First-principles data

monoclinic In3GaAl2P6 in Pm by HSE06 => computed widest gap near the Fermi level 2.207 eV, computed gap between filled and empty levels 2.207 eV
triclinic Ag2PdSnF8(110) surface in P-1, 11.2 Å film by PBEsol => surface energy 0.08 J/m²
orthorhombic CaMgSb2 in Pmmn by r²SCAN => computed gap between filled and empty levels 0.000 eV
Pd9GaSn2 in I4mm, neutral Ga-on-Sn antisite (site 2 of 2), 24-atom cell by AM05 => density of states within about 0.4 eV of the Fermi level 0.396 states/eV per atom
monoclinic ThZrTiO6 in Cm by HSE06 (remark: doubtful: it includes the strain energy of another functional's geometry) => energy of mixing from ThTi2O6 and ThZr2O6 in the C2/m structure 12.75 meV/atom
Pb3O4 in P42/mbc, Au substituting for Pb (3-fold site), 1 in 12 by r²SCAN => substitution energy 4.04 eV
monoclinic Mn3FeB2C2 in Pm by r²SCAN+rVV10 => volume 8.5 Å³ per atom
trigonal BaMnWO6(11-20) surface in P312, 5.1 Å film by LDA+U => largest spin moment on one atom 2.704 μB
hexagonal CaMg14Hf in P-6m2, neutral magnesium vacancy defect (VMg) (next to 2 Hf and 10 Mg), 32-atom cell, from the pure elements by PET-MAD-S 1.6 (machine-learned potential) => formation energy 1.43 eV
hexagonal Mo2CSi in P-6m2, substitutional niobium impurity at the molybdenum site (NbMo), 1 in 18 by HSE06 => density of states within about 0.4 eV of the Fermi level 0.365 states/eV per atom
monoclinic Co3NiGe8 in C2, neutral germanium self-interstitial (Ge_{i}), 36-atom cell, from the pure elements by r²SCAN => formation energy 3.12 eV
HfNb2WN2 in P4mm, S substituting for N (next to 4 Hf, 1 Nb and 1 W), 1 in 8 by SG4 (remark: doubtful: it includes the strain energy of another functional's geometry) => substitution energy 2.30 eV